First-principles data

Within r2SCAN meta-GGA, Zn2TiMoN4 (space group R3m) is found to have a formation enthalpy of -0.7 eV/atom. HfV6Rh (space group Pm) was studied in r2SCAN meta-GGA, where its formation enthalpy equals -0.1 eV/atom.